Computed values

otherwise bare Si(001)-(2×1), reaction PH* → P* + H* (decomposition of an adsorbed fragment; the group's H moves to a surface Si atom that is two bonds from its site) bridging the two atoms of one dimer (Si and Si), A = 2.36 nm² per surface cell | rev-vdW-DF2//r²SCAN+rVV10 (remark: not checked against measurements; the path was followed in a higher electronic state) | reaction energy ΔE 0.11 eV
La3Te4 in #220, relaxed using the r2SCAN functional | r²SCAN + Boltzmann transport with a constant mean free path (remark: this method missed its lab check; without dispersion, so weakly bound layers or chains may lie too far apart) | Hall carrier density at 295 K from the absolute value of the average Hall coefficient 0.466 ×10²² cm⁻³ | ratio of Hall mobility to mean free path (in nm) at 295 K 4.56 cm²/Vs